DFT results

With vdW-DF3-opt1, we obtain for the Sc_{Zr}^× defect in ScZrSi (P4/nmm) (24-atom cell) a density of states within about 0.4 eV of the Fermi level of 0.795 states/eV per atom. Calculations on the (11-20) face of CoPt2Ni2Si4 (P3m1) (3.9 Å film) with PBEsol yield a surface energy of 1.66 J/m².